Calculated properties

crystal, symmetry, functional, N(E) within ~0.2 eV of EF [states/eV per atom]
Y2C, R-3m, PBEsol+SOC, 0.932